Calculated properties

## GaP (space group F-43m) doped with Si to 1.5×10²¹ cm⁻³ (6.25% substitution of Ga), periodic charge-neutral doping, pristine r2SCAN lattice constants, SOC not included
TASK on r²SCAN geometries results
remark: not checked against measurements
E_V(doped) − E_V(undoped) with the host cores aligned: -0.121 eV
Bloch character retained by the valence band edge: 97 %
fraction of the valence band edge state on silicon: 0.7 %
CBM shift upon doping, with host-core alignment: -0.205 eV
band-unfolding weight of the CBM state: 96 %
Si share of the CB edge: 5.4 %

## Mo-site-doped 2H-MoTe2 (P63/mmc) with an atomic ratio Sn/(Mo + Sn) of 4.17% (5.4×10²⁰ cm⁻³), bulk layered material, ordered neutral dopants, lattice constants fixed at pristine r2SCAN+rVV10 values, SOC neglected
r²SCAN on r²SCAN+rVV10 geometries results
remark: not checked against measurements
E_V(doped) − E_V(undoped) with the host cores aligned: -0.112 eV
Bloch character retained by the valence band edge: 72 %
fraction of the valence band edge state on tin: 2.2 %
minority-spin VBM minus majority-spin VBM: 0.044 eV
CBM shift upon doping, with host-core alignment: 0.039 eV
band-unfolding weight of the CBM state: 66 %

## 2H-WSe2 (P63/mmc) doped on the Se site to Cl/(Cl + Se) = 6.25% (2.0×10²¹ cm⁻³), bulk layered material, ordered neutral dopants, lattice constants fixed at pristine r2SCAN+rVV10 values, SOC neglected
LAK on r²SCAN+rVV10 geometries results
remark: not checked against measurements
E_V(doped) − E_V(undoped) with the host cores aligned: -0.084 eV
Bloch character retained by the valence band edge: 95 %
fraction of the valence band edge state on chlorine: 0.5 %
minority-spin VBM minus majority-spin VBM: 0.119 eV
CBM shift upon doping, with host-core alignment: -0.087 eV
band-unfolding weight of the CBM state: 75 %

## 2H-WSe2 (P63/mmc) doped on the Se site to O/(O + Se) = 6.25% (2.0×10²¹ cm⁻³), bulk layered material, ordered neutral dopants, lattice constants fixed at pristine r2SCAN+rVV10 values, SOC neglected
LAK on r²SCAN+rVV10 geometries results
remark: not checked against measurements
E_V(doped) − E_V(undoped) with the host cores aligned: 0.171 eV
Bloch character retained by the valence band edge: 85 %
fraction of the valence band edge state on oxygen: 7.5 %
CBM shift upon doping, with host-core alignment: 0.128 eV
band-unfolding weight of the CBM state: 84 %
O share of the CB edge: 1.1 %